Calculated properties

Calculations on Ga4AlBP6 (P3m1) with MGGAC yield an effective mass of electrons of 0.24 m₀.

Calculations on SO2 (Aea2) with rev-vdW-DF2 yield an effective mass of electrons of 2.51 m₀.

Calculations on ZnGaAlS4 (I-4) with GGA-PBEsol yield an effective mass of electrons of 0.25 m₀.

Calculations on Rb2CaMgSb2 (P-4m2) (-1% uniaxial strain along [001]) with GGA-PBEsol yield an effective mass of electrons of 0.16 m₀.

Calculations on WO3 (Pbcn) (-2% biaxial strain in the (001) plane) with HSE (remark: doubtful: the result may have an error that comes from the set-up or the analysis) yield an effective mass of electrons of 0.39 m₀. Experiment gives unstrained WO3 (P21/c) an electron mass of 0.9 m_e (298 K, approximate value).

Calculations on ordered PbS0.25Se0.5Te0.25 (C2/m) (+1.5% biaxial strain in the (001) plane, other dimensions held) with rev-vdW-DF2 (remark: doubtful) yield an effective mass of electrons of 0.13 m₀.

Calculations on YGaN2 (R-3m) with WC yield an effective mass of electrons of 0.41 m₀.

Calculations on ordered W0.5Mo0.5S0.25Se1.75 (P3m1) (+0.5% biaxial strain in the (0001) plane) with rev-vdW-DF2 yield an effective mass of electrons of 0.72 m₀.

With rVV10, we obtain for CH3BCl5NSi (P21/m) (remark: doubtful) an effective mass of electrons of 2.88 m₀.

Calculations on NaYbO2 (R-3m) with HSE yield an effective mass of electrons of 0.39 m₀.

Calculations on C10H8N6 (P21) (at 1.5 GPa) with r²SCAN+D3(BJ) (remark: doubtful) yield an effective mass of electrons of 5.70 m₀.

With r²SCAN+SOC, we obtain for Fr3HF2 (P-3m1) an effective mass of electrons of 0.38 m₀.